Calculated properties

At the HSE06 on r²SCAN geometries level, an O atom (bonded to 2 In, 1 Ga and 1 Zn at 1.98 to 2.26 Å) in InGaZnO₄ quenched into the amorphous state at 3 K ps⁻¹ (pristine, quenched model 4) (remark: such values missed their lab check; a learned potential made the glass) shows an oxygen-17 quadrupolar coupling C_Q of 2.90 MHz.